Calculated properties

- InS (R-3m), [11-20]–[0001] shear strain: +1.5%: r2SCAN+D3(BJ) softest optical mode frequency at q = 0 (negative if unstable) 47.68 cm-1